{"formula": "CoSiO3 (cobalt(II) metasilicate)", "sg": "Pmma", "xc": "HSE06", "computed VBM–CBM gap [eV]": 3.6}